DFT results

GGA-PBEsol predicts that CsNiO2 (Cmcm, orthorhombic) (magnetic moments reversed on every other (001) plane) has a magnetic moment of 0.00 μ_B/atom.
r²SCAN gives Cr2Fe5Pd3 (P2/m, monoclinic) a density of electronic states g(E) within roughly 0.2 eV on either side of the Fermi level of 0.823 states/eV per atom, a near-E_F spin polarization of -4.70 % and a largest local spin magnetic moment μ_spin of 3.140 μ_B.